formula; symmetry; theory; remark; result; measured
BaSrSi4O4N4; P1; HSE06; -; ΔHf -2.16 eV/atom; -
Al3BC3; P63/mmc; r2SCAN; -; bulk modulus 159 GPa; Al3BC3 (phase not stated): bulk modulus = 123 GPa (ceramic)
perovskite SmCrO3; -; r2SCAN+DMFT on the frontier bands at 600 K; 4f moments left out; instantaneous m_loc along one axis (DMFT, frontier bands) 2.99 μ_B; -
TlNbO4; P2/c; HSE06; -; "B (HSE06) 157.5 GPa; modulus of rigidity from HSE06 49 GPa; HSE06 Young's modulus 133 GPa"; -